compound  space group  method  result  measured
C6H16F4N2Si  P21  r2SCAN+rVV10 shifted to the HSE06 gap  principal refractive index at 589 nm (axis close to the bc-plane normal) 1.53; RI at 589 nm (along b) 1.53; refractive index at 7° from [001] at a wavelength of 589 nm 1.54  -
BiSr2BaNa3Sb2  Amm2  r2SCAN shifted to the HSE06 gap + SOC  refractive index n along [100] at λ = 589 nm 3.41; RI at 589 nm (along b) 4.03; n_c(589 nm) 4.17  -
C14H15ClN2O2S  P-1  r2SCAN+rVV10 shifted to the HSE06 gap  refractive index at 42° from [001] at a wavelength of 589 nm 1.75; refractive index at 589 nm in a direction 42° from the b axis 1.83; index of refraction at 23° to the a-axis for a wavelength of 589 nm 1.91  -
Nb3SI6Br  P3m1  r2SCAN+rVV10 shifted to the HSE06 gap  ordinary refractive index at 589 nm 3.08; n_c(589 nm) 2.34  -
C10H10ClNO3  P-1  r2SCAN+rVV10 shifted to the HSE06 gap  index of refraction at 41° to the a-axis for a wavelength of 589 nm 1.55; refractive index at 27° from [001] at a wavelength of 589 nm 1.98; refractive index at 589 nm in a direction 31° from the b axis 2.17  -
SnMg4S6  Cc  r2SCAN shifted to the HSE06 gap  index of refraction at 21° to the a-axis for a wavelength of 589 nm 2.19; RI at 589 nm (along b) 2.20; refractive index at 38° from [001] at a wavelength of 589 nm 2.30  -
TlPd2S3  P-3m1  r2SCAN shifted to the HSE06 gap  ordinary refractive index at 589 nm 3.73; n_c(589 nm) 2.81  -
YLaGeCl2  P3m1  r2SCAN+rVV10 shifted to the HSE06 gap  ordinary refractive index at 589 nm 1.99; n_c(589 nm) 3.27  -
LiNpBr5  C2/c  r2SCAN+rVV10 shifted to the HSE06 gap  refractive index at 59° from [001] at a wavelength of 589 nm 1.89; RI at 589 nm (along b) 1.95; index of refraction at 31° to the a-axis for a wavelength of 589 nm 1.97  -
CsBaZnF6  Imma  r2SCAN shifted to the HSE06 gap  refractive index n along [100] at λ = 589 nm 1.48; RI at 589 nm (along b) 1.96; n_c(589 nm) 1.99  -
K2NbBr6  P21/c  r2SCAN+rVV10 shifted to the HSE06 gap  RI at 589 nm (along b) 1.89; index of refraction at 25° to the a-axis for a wavelength of 589 nm 1.90; refractive index at 11° from [001] at a wavelength of 589 nm 1.97  -
Sr2Ge2S5  P21/c  r2SCAN shifted to the HSE06 gap  refractive index at 8° from [001] at a wavelength of 589 nm 2.45; RI at 589 nm (along b) 2.48; principal refractive index at 589 nm (axis close to the bc-plane normal) 2.49  -
C13H16Br2Zr  P-1  r2SCAN+rVV10 shifted to the HSE06 gap  index of refraction at 24° to the a-axis for a wavelength of 589 nm 1.88; refractive index at 589 nm in a direction 38° from the b axis 1.88; refractive index at 589 nm in a direction 56° from the b axis 1.95  -
UNa2Rb3F9  P-3m1  r2SCAN+U shifted to the HSE06 gap  ordinary refractive index at 589 nm 1.45; n_c(589 nm) 1.47  -
ordered Rb1.5K0.5CeSe3  C2/m  r2SCAN+rVV10 shifted to the HSE06 gap  refractive index at 11° from [001] at a wavelength of 589 nm 2.49; RI at 589 nm (along b) 2.91; index of refraction at 27° to the a-axis for a wavelength of 589 nm 3.16  -
NpLiKCl6  P-31c  r2SCAN+rVV10 shifted to the HSE06 gap  ordinary refractive index at 589 nm 1.72; n_c(589 nm) 1.69  -
GaCd2NaTe4  I-42m  r2SCAN+rVV10 shifted to the HSE06 gap  ordinary refractive index at 589 nm 3.02; n_c(589 nm) 2.96  -
PuPtNaO6  P-31c  r2SCAN shifted to the HSE06 gap  ordinary refractive index at 589 nm 3.14; n_c(589 nm) 2.39  -
GaTlF4  C2/c  r2SCAN shifted to the HSE06 gap  index of refraction for 589 nm light polarized perpendicular to the bc-plane 1.71; RI at 589 nm (along b) 1.76; n_c(589 nm) 1.76  -
ZnSnP4O12  C2/c  r2SCAN shifted to the HSE06 gap  index of refraction at 57° to the a-axis for a wavelength of 589 nm 1.70; RI at 589 nm (along b) 1.70; refractive index at 27° from [001] at a wavelength of 589 nm 1.75  -
WAcN3  R3c  r2SCAN shifted to the HSE06 gap  ordinary refractive index at 589 nm 3.65; n_c(589 nm) 3.20  -
α-ZnP2O6  C2/c  r2SCAN shifted to the HSE06 gap  refractive index at 5° from [001] at a wavelength of 589 nm 1.63; RI at 589 nm (along b) 1.66; principal refractive index at 589 nm (axis close to the bc-plane normal) 1.67  ZnP2O6 (amorphous): refractive index 1.526 (at 546.1 nm)
Cs2MgSe2O6  R-3m  r2SCAN shifted to the HSE06 gap  ordinary refractive index at 589 nm 1.85; n_c(589 nm) 1.72  -
TlYOSe  P4/nmm  r2SCAN+rVV10 shifted to the HSE06 gap  ordinary refractive index at 589 nm 3.76; n_c(589 nm) 3.25  -